DFT results

Interstitial Bi in Bi10Mo3O24 (C2) was studied in r2SCAN with HSE06 band edges (remark: further charges may be stable), where its zero phonon line (hole capture at charge +1) equals 2.15 eV, its relaxation energy (hole capture at charge +1) equals 0.66 eV, its mean phonon energy (hole capture at charge +1) equals 39 meV, its classical barrier to nonradiative capture (hole capture at charge +1) equals 0.83 eV, its emission peak if radiative (hole capture at charge +1) equals 1.48 eV and its emission width at 300 K (hole capture at charge +1) equals 0.48 eV. Mg on Lu's site in Lu2Si2O7 (C2/m) was studied in HSE06 (remark: further charges may be stable), where its zero phonon line (electron capture at charge 0) equals 5.61 eV, its relaxation energy (electron capture at charge 0) equals 1.42 eV, its mean phonon energy (electron capture at charge 0) equals 71 meV, its lower bound on the Huang Rhys factor (electron capture at charge 0) equals 19.9, its classical barrier to nonradiative capture (electron capture at charge 0) equals 3.08 eV and its emission peak if radiative (electron capture at charge 0) equals 4.19 eV. The point defect Ta_{Sr} in Sr2CoTaO6 (No. 225) was studied in r2SCAN with HSE06 band edges (remark: further charges may be stable), where its zero phonon line (hole capture at charge +1) equals 2.76 eV, its relaxation energy (hole capture at charge +1) equals 0.56 eV, its mean phonon energy (hole capture at charge +1) equals 52 meV, its lower bound on the Huang Rhys factor (hole capture at charge +1) equals 10.7, its classical barrier to nonradiative capture (hole capture at charge +1) equals 2.17 eV and its emission peak if radiative (hole capture at charge +1) equals 2.20 eV. The point defect V_{Sn} in Cd2SnSiP4 (No. 82) was studied in r2SCAN with HSE06 band edges (remark: further charges may be stable), where its zero phonon line (electron capture at charge +1) equals 1.18 eV, its relaxation energy (electron capture at charge +1) equals 0.57 eV, its mean phonon energy (electron capture at charge +1) equals 23 meV, its classical barrier to nonradiative capture (electron capture at charge +1) equals 0.16 eV, its emission peak if radiative (electron capture at charge +1) equals 0.61 eV and its emission width at 300 K (electron capture at charge +1) equals 0.42 eV. Within r2SCAN with HSE06 band edges, the point defect Sn_{In} in CaIn2F8 (No. 12) is found to have a zero phonon line (hole capture at charge -1) of 5.18 eV, a relaxation energy (hole capture at charge -1) of 2.00 eV, a mean phonon energy (hole capture at charge -1) of 42 meV, a lower bound on the Huang Rhys factor (hole capture at charge -1) of 47.3, a classical barrier to nonradiative capture (hole capture at charge -1) of 1.26 eV and an emission peak if radiative (hole capture at charge -1) of 3.18 eV. Within r2SCAN with HSE06 band edges, Cl on O's site in Ca2TiO4 (Pnma) (site 8d at 0.16 0.54 0.28) is found to have a zero phonon line (hole capture at charge 0) of 4.39 eV, a relaxation energy (hole capture at charge 0) of 1.16 eV, a mean phonon energy (hole capture at charge 0) of 69 meV, a lower bound on the Huang Rhys factor (hole capture at charge 0) of 16.9, a classical barrier to nonradiative capture (hole capture at charge 0) of 2.24 eV and an emission peak if radiative (hole capture at charge 0) of 3.23 eV. Within r2SCAN with HSE06 band edges, the point defect V_{O} in barium calcium carbonate (No. 150) (Wyckoff site 6g, x = 0.19, y = 0.51, z = 0.64) (remark: further charges may be stable) is found to have a zero phonon line (electron capture at charge +1) of 3.74 eV, a relaxation energy (electron capture at charge +1) of 1.95 eV, a mean phonon energy (electron capture at charge +1) of 99 meV, a classical barrier to nonradiative capture (electron capture at charge +1) of 0.41 eV, an emission peak if radiative (electron capture at charge +1) of 1.79 eV and an emission width at 300 K (electron capture at charge +1) of 1.06 eV. Within r2SCAN+rVV10 with HSE06 band edges, the point defect N_{Te} in In2TeSe2 (No. 109) is found to have a zero phonon line (hole capture at charge -1) of 1.30 eV, a relaxation energy (hole capture at charge -1) of 0.36 eV, a mean phonon energy (hole capture at charge -1) of 29 meV, a lower bound on the Huang Rhys factor (hole capture at charge -1) of 12.4, a classical barrier to nonradiative capture (hole capture at charge -1) of 0.61 eV and an emission peak if radiative (hole capture at charge -1) of 0.94 eV. The point defect Si_{V} in Ba2VN3 (No. 64) was studied in r2SCAN with HSE06 band edges (remark: further charges may be stable), where its zero phonon line (electron capture at charge 0) equals 1.73 eV, its relaxation energy (electron capture at charge 0) equals 0.47 eV, its mean phonon energy (electron capture at charge 0) equals 57 meV, its lower bound on the Huang Rhys factor (electron capture at charge 0) equals 8.2, its classical barrier to nonradiative capture (electron capture at charge 0) equals 0.85 eV and its emission peak if radiative (electron capture at charge 0) equals 1.26 eV. Within HSE06, the point defect Cr_{i} in α-trisilicon tetranitride (remark: further charges may be stable) is found to have a zero phonon line (electron capture at charge +2) of 4.13 eV, a relaxation energy (electron capture at charge +2) of 1.07 eV, a mean phonon energy (electron capture at charge +2) of 67 meV, a lower bound on the Huang Rhys factor (electron capture at charge +2) of 16.0, a classical barrier to nonradiative capture (electron capture at charge +2) of 2.17 eV and an emission peak if radiative (electron capture at charge +2) of 3.05 eV. Within r2SCAN+rVV10 with HSE06 band edges, the point defect Ba_{Au} in Au3NbTe4 (No. 215) is found to have a zero phonon line (hole capture at charge 0) of 0.96 eV, a relaxation energy (hole capture at charge 0) of 0.09 eV, an emission peak if radiative (hole capture at charge 0) of 0.87 eV and an emission width at 300 K (hole capture at charge 0) of 0.16 eV. The point defect Zr_{La} in LaV3O9 (No. 11) was studied in r2SCAN with HSE06 band edges, where its zero phonon line (hole capture at charge 0) equals 2.67 eV, its relaxation energy (hole capture at charge 0) equals 0.80 eV, its mean phonon energy (hole capture at charge 0) equals 76 meV, its classical barrier to nonradiative capture (hole capture at charge 0) equals 1.09 eV, its emission peak if radiative (hole capture at charge 0) equals 1.87 eV and its emission width at 300 K (hole capture at charge 0) equals 0.61 eV.